Simulation summary

## Ti2Pt2Pd [P4/mbm], Ni at the Pt position, sublattice concentration 1/12
PBEsol results
substitution energy: 0.67 eV

## InGa4Al3As8 [Pm], Hg at the Al position (site 1 of 3), sublattice concentration 1/6
LAK results
remark: doubtful: it includes the strain energy of another functional's geometry
substitution energy: 2.58 eV

## B20 nickel monosilicide [P213], Cd at the Ni position, sublattice concentration 1/16
r2SCAN results
substitution energy: 4.40 eV

## Ti2MoBi [P4/mmm], Ta at the Ti position, sublattice concentration 1/16
SG4 results
remark: doubtful: it includes the strain energy of another functional's geometry
substitution energy: 0.78 eV